DFT results

The band of the rock of CH3 bonded to Si (the highest in wavenumber of 3 such; 3 modes per cell) at the reacting site after the step O-H* + SiMe3(NMe2) → O-SiMe3* + HNMe2 on β-Si3N4(0001) with 6.0 OH and 6.0 NH per nm² (1.5 nm² cell) was studied in r²SCAN+rVV10 (remark: the product may have lower forms), where its share of the named motion in the band equals 73 %.
The band of the Hf-O stretch of OH bonded to Hf (mixed with the bend of OH bonded to Hf; the 2nd highest in wavenumber of 3 such; one mode per cell) at the reacting site before the step Hf-O-H* + GaMe3 → Hf-O-GaMe2* + CH4 (earlier: HfCl4 binds at O-H and loses Cl as HCl, then H2O replaces the grafted group's Cl with OH, releasing HCl (three times)) on α-cristobalite SiO2(101) with 4.9 single silanols per nm² (1.6 nm² cell) was studied in r²SCAN+rVV10 (remark: less sure, as it couples to atoms that were held), where its share of the named motion in the band equals 52 %.